Formula; Symmetry; Case; Theory; Remark; Result
a shorted capacitor of wurtzite ZnO (0001) between Au(111) electrodes; -; 8 cation planes thick, fcc Au strained to fit the film, abrupt single-domain model; r2SCAN+rVV10; not checked against measurements; mean cation–anion relative polar displacement along the plane normal in the bulk 0.63 angstrom
pair of neutral H and Os atoms in vacuum; -; lowest-lying state found, central collision (b = 0), energy in the centre-of-mass frame; scalar-relativistic MP2; not checked against measurements; "turning-point distance for a collision energy of 300 eV 0.3717 angstrom; turning-point distance for a collision energy of 1000 eV 0.2237 angstrom"
P-doped 2H-MoSe₂ (P63/mmc, 6.25% of Se sites substituted, 2.0×10²¹ cm⁻³); -; bulk layered solid, periodic dopant array in the neutral charge state, lattice constrained to that of the undoped solid (r2SCAN+rVV10); r2SCAN+rVV10; not checked against measurements; "⟨Δa/a⟩ expected on full cell relaxation -0.408 %; strain along the c axis if the cell were allowed to relax -1.561 %; lattice strain ε_⊥c for an unconstrained cell 0.168 %; linear lattice strain per unit dopant concentration -2.02 Å^3; calculated E_g(strained) − E_g(unstrained) for the dopant-induced lattice strain alone -0.081 eV"
Cu in the symmetric tilt Σ3(112)/[1-10] GB of fcc Rh; -; Rh substitutional site, 3.6 Å off the boundary plane, 1 solute/0.71 nm²; DFT-r2SCAN; this method missed its lab check; solute binding energy relative to a substitutional site in bulk Rh, negative if bound -0.13 eV
F at the asymmetric Σ75 52.2° GB with planes (3 -4 0)/(2 -11 10) in face-centred cubic Ir; -; lowest-energy structure located, 3.61 solutes per nm²; DFT-r2SCAN; "not checked against measurements; the solute changed the boundary's structure"; average segregation energy per solute atom, referenced to the solute's most stable site in bulk Ir (negative = bound) -2.79 eV
[CoCl₃(H₂O)₃](aq); -; octahedral structure, 2S + 1 = 1; ωB97M-V/SMD//B3LYP-D4 with no outer waters; -; "IAO-derived charge on the cobalt atom 1.27 e; average Cl ligand charge (IAO) -0.60 e; ⟨q_IAO⟩ of the H₂O ligands 0.18 e; IAO partial charge of the most positively charged hydrogen atom 0.443 e"
gas-phase dissociative ionization e⁻ + SiH(NEt2) → SiH + NEt2⁺ (rearranged) + 2 e⁻; -; -; ωB97M-V//ωB97X-D3(BJ); not checked against measurements; thermodynamic threshold (T = 0 K) 9.14 eV
bare (111) face of copper; -; "tetrakis(dimethylamido)zirconium adsorbed on a full inhibitor layer of butanethiol (bound by BuSH → C4H9S* + ½ H2; 6.1 per nm²), A = 1.48 nm² per cell"; optB88-vdW//r2SCAN+rVV10; not checked against measurements; energy of molecular adsorption, with negative values meaning bound -0.68 eV
m-hafnium oxide; -; substitutional F impurity at the O site complexed with an O-site vacancy (F_O–V_O), 4-fold Hf-coordinated O site (mean distance 2.20 Å) and 3-fold Hf-coordinated O site (mean distance 2.08 Å), total magnetic moment 1 μB for q = 0 and 0 μB for q = -1; HISS; such values missed their lab check; "energy released on relaxing charge state 0 from the equilibrium geometry of charge state -1 to its own 0.78 eV; Huang–Rhys factor for lattice relaxation after the charge-state change -1 → 0, evaluated in charge state 0 21; ħΩ (charge 0, 0/-1 configuration coordinate) 29 meV; energy released on relaxing charge state -1 from the equilibrium geometry of charge state 0 to its own 0.70 eV; Huang–Rhys factor for lattice relaxation after the charge-state change 0 → -1, evaluated in charge state -1 18; ħΩ (charge -1, 0/-1 configuration coordinate) 28 meV"
4H-silicon carbide; P6₃mc; substitutional As impurity at the Si site complexed with a Si-site vacancy (As_Si–V_Si), 4H polytype, charge -1, spin 1, on the quasi-cubic site of Si and the quasi-cubic site of Si, about C1 symmetry, nucleus: As with 4 C at 1.82 to 1.95 Å, part of the defect, 4.88 Å from the atom with the most spin; PBEsol on HSE06 geometries; -; "⁷⁵As nuclear quadrupole coupling constant -74.4 MHz; Voronoi atomic spin population ρ 0.003 electrons"
silicon-I; -; substitutional Sb complexed with substitutional Se (Sb_Si–Se_Si), spin state with total moment 0 μB for defect charge +1 and 1 μB for defect charge 0; DD-r2SCAN + one-dimensional multiphonon theory with HSE06 coupling; "it has rearranged away from the named sites; from an extrapolated curve; such values missed their lab check badly, and real capture can be far faster"; direct multiphonon-emission cross section for conduction-band electron capture at 300 K, q = +1 6.8e-15 cm²
orthorhombic barium palladium arsenide (BaPdAs₂); Cmcm; structure optimized with r2SCAN, axes chosen so that b > a > c; r2SCAN + spin-orbit coupling + Boltzmann transport with a constant mean free path; not checked against measurements; "transverse orbital magnetoresistance Δρ/ρ at Bλ = 100 T nm (averaged over three axes) 2.4 %; transverse orbital magnetoresistance Δρ/ρ at Bλ = 1000 T nm (averaged over three axes) 54 %; orbital contribution to the longitudinal magnetoresistance at Bλ = 100 T nm, averaged over x, y and z 1.2 %; orbital contribution to the longitudinal magnetoresistance at Bλ = 1000 T nm, averaged over x, y and z 22 %"
reaction MnO₂(g) + e⁻ → MnO⁺(g) + O⁻(g) + e⁻; -; -; CCSD(T)//ωB97X-D3(BJ); "not checked against measurements; some of this molecule's thresholds have a large triples correction; spin-contaminated"; thermodynamic threshold (T = 0 K) 11.71 eV
Ir adatom on free-standing 1L 1H-MoS₂ with one V_Mo point defect; -; in its adsorbed configuration; r2SCAN+rVV10; this method missed its lab check; atom-to-midplane distance of the sheet 0.00 angstrom
amorphous InGaZnO_x (In/Ga/Zn molar ratio 1/4/1); -; Ga atom (bonded to 4 O at 1.82 to 1.90 Å) (the 2nd highest in coupling of 3 such), quenched structure 1, no defects; LAK on r2SCAN geometries; "such values missed their lab check; a learned potential made the glass"; C_Q(⁷¹Ga) -12.5 MHz
gas-phase negative ion formation via e⁻ + SbH₂ → SbH + H⁻; -; -; ωB97M-V//ωB97X-D3(BJ); not checked against measurements; thermodynamic threshold (T = 0 K) 1.87 eV